La2B4O9 in P-1 by r2SCAN → mean electron effective mass 22.00 m_e
Ag3F8Ta in C2/c by r2SCAN → mean electron effective mass 0.60 m_e
O6ScTi2V in P1 by r2SCAN+U → mean electron effective mass 6.10 m_e
CaMoO6Y2 in P1 by r2SCAN+U → mean electron effective mass 7.70 m_e